Simulation summary

Within RPBE, ordered Mg0.5Cd0.25Zn0.25O (P4mm, no. 99) (remark: without LO-TO splitting) is found to have a highest Γ-point phonon frequency of 543 cm⁻¹.